Magnéli phase V6O11, transition: Curie; HSE06 fit to orders; mean-field TC from exchange constants fitted to HSE06 energies of magnetic configurations: 142 K; θCW (HSE06, fit to magnetic configurations): 94 K; vs expt.: Curie-Weiss temperature = -30 K (fit above the metal-insulator transition)